Simulation summary

Calculations on the gas-phase reaction Al(OtBu)3 → Al(OtBu)2 + OtBu with PBE0-D3(BJ) yield an Al-O internuclear distance to the outgoing ligand in the undissociated reactant of 1.683 angstrom, a total Wiberg-Mayer bond index to the leaving ligand of 0.80, an inverse compliance constant of the breaking bond of 408 N/m, an atoms-in-molecules (AIM) charge on the leaving ligand in the reactant of -0.84 e and a vertical electronic dissociation energy (unrelaxed fragments) of 481 kJ mol⁻¹.
With PBE0-D3(BJ), we obtain for the gas-phase reaction Al(dmae)3 → Al(dmae)2 + dmae (dmae: 2-dimethylaminoethoxo) an Al-O internuclear distance to the outgoing ligand in the undissociated reactant of 1.744 angstrom, an Al-N internuclear distance to the outgoing ligand in the undissociated reactant of 4.210 angstrom, a total Wiberg-Mayer bond index to the leaving ligand of 0.63, an inverse compliance constant of the breaking bond of 301 N/m, an atoms-in-molecules (AIM) charge on the leaving ligand in the reactant of -0.85 e and a vertical electronic dissociation energy (unrelaxed fragments) of 524 kJ mol⁻¹.
With PBE0-D3(BJ), we obtain for the gas-phase reaction AlMe(OMe)2 → AlMe(OMe) + OMe an Al-O internuclear distance to the outgoing ligand in the undissociated reactant of 1.690 angstrom, a total Wiberg-Mayer bond index to the leaving ligand of 0.78, an inverse compliance constant of the breaking bond of 388 N/m, an atoms-in-molecules (AIM) charge on the leaving ligand in the reactant of -0.85 e and a vertical electronic dissociation energy (unrelaxed fragments) of 471 kJ mol⁻¹.
With PBE0-D3(BJ), we obtain for the gas-phase reaction AlMe2(OPh) → AlMe2 + OPh an Al-O internuclear distance to the outgoing ligand in the undissociated reactant of 1.712 angstrom, a total Wiberg-Mayer bond index to the leaving ligand of 0.74, an inverse compliance constant of the breaking bond of 353 N/m, an atoms-in-molecules (AIM) charge on the leaving ligand in the reactant of -0.86 e and a vertical electronic dissociation energy (unrelaxed fragments) of 442 kJ mol⁻¹.